Computed values

clean W(110) surface, surface W atom (bonded to 10 W, and to F of the adsorbate; level with the adsorbate-free surface's top heavy atom; one of 3 alike) beside reacted HF (split into F (on W) and H (on W)), adsorption density 0.88 nm⁻²; r2SCAN+rVV10 (remark: other products may be lower); shortest W–W bond 2.67 Å; longest W–W bond length 3.20 Å; distance from surface W to the bonded F atom of the adsorbate 2.32 Å